DFT results

With r²SCAN, we obtain for Sr2AgSi (P21/m) an imaginary dielectric function ε_2 (interband only) at 0.5 eV of 6.8, an imaginary dielectric function ε_2 (interband only) at 0.75 eV of 9.0, an imaginary dielectric function ε_2 (interband only) at 1 eV of 17, an imaginary dielectric function ε_2 (interband only) at 1.25 eV of 16, an imaginary dielectric function ε_2 (interband only) at 1.5 eV of 20 and an imaginary dielectric function ε_2 (interband only) at 2 eV of 12.

Calculations on MgPd4Ag4 (I4/mmm) with r²SCAN yield an imaginary dielectric function ε_2 (interband only) at 0.5 eV of 35, an imaginary dielectric function ε_2 (interband only) at 0.75 eV of 14, an imaginary dielectric function ε_2 (interband only) at 1 eV of 15, an imaginary dielectric function ε_2 (interband only) at 1.25 eV of 15, an imaginary dielectric function ε_2 (interband only) at 1.5 eV of 16 and an imaginary dielectric function ε_2 (interband only) at 2 eV of 13.

Calculations on CaAuGaAl2 (I4mm) with r²SCAN yield an imaginary dielectric function ε_2 (interband only) at 0.5 eV of 23, an imaginary dielectric function ε_2 (interband only) at 0.75 eV of 14, an imaginary dielectric function ε_2 (interband only) at 1 eV of 11, an imaginary dielectric function ε_2 (interband only) at 1.25 eV of 16, an imaginary dielectric function ε_2 (interband only) at 1.5 eV of 18 and an imaginary dielectric function ε_2 (interband only) at 2 eV of 27.

Calculations on MgRuSi (I4mm) with r²SCAN yield an imaginary dielectric function ε_2 (interband only) at 3 eV of 19 and an imaginary dielectric function ε_2 (interband only) at 5 eV of 13.

Calculations on Y2ScRhPd2Sn3 (Amm2) with r²SCAN yield an imaginary dielectric function ε_2 (interband only) at 3 eV of 17 and an imaginary dielectric function ε_2 (interband only) at 5 eV of 8.1.

With r2SCAN+rVV10, we obtain for Ba3Sn2N2 (P21/m) an imaginary dielectric function ε_2 (interband only) at 3 eV of 8.4 and an imaginary dielectric function ε_2 (interband only) at 5 eV of 5.7.

Calculations on Ca2Cu4SnAs3 (P-4m2) with r²SCAN yield an imaginary dielectric function ε_2 (interband only) at 0.5 eV of 30, an imaginary dielectric function ε_2 (interband only) at 0.75 eV of 29, an imaginary dielectric function ε_2 (interband only) at 1 eV of 17, an imaginary dielectric function ε_2 (interband only) at 1.25 eV of 13, an imaginary dielectric function ε_2 (interband only) at 1.5 eV of 8.9 and an imaginary dielectric function ε_2 (interband only) at 2 eV of 8.1.

With r²SCAN, we obtain for BaCu2Sb2 (C2/m) an imaginary dielectric function ε_2 (interband only) at 3 eV of 13 and an imaginary dielectric function ε_2 (interband only) at 5 eV of 7.7.